β-plumbous oxide, ε_[001] = -0.8%, uniaxial
functional: DFT-LDA
conduction-band effective mass: 0.38 m₀

Ti3Au2In (space group P4/mmm), at 4 GPa
functional: DFT (PBEsol)
cell length a: 2.901 Å
lattice parameter c: 11.82 Å
ρ<sub>calc</sub>: 10.89 g/cm3
average distance from each atom to its closest neighbor: 2.809 Å
minimum distance from In to its nearest neighbors: 2.901 Å
longest center-to-vertex distance in the In coordination polyhedron: 2.941 Å

Pt2NiAl3 (space group P4/mmm)
functional: HSE06 hybrid DFT
remark: doubtful: it includes the strain energy of another functional's geometry
formation energy from the elements: -0.98 eV atom⁻¹

ZrTiGeSi<sub>3</sub> (space group C2), ε_[001] = +2.4%, uniaxial
functional: r2SCAN meta-GGA
electronic density of states near the Fermi level (within about 0.2 eV): 0.346 states/eV per atom
energy relative to the unstrained structure: 7.656 meV per atom
axial stress under uniaxial loading (tensile positive): 6.463 GPa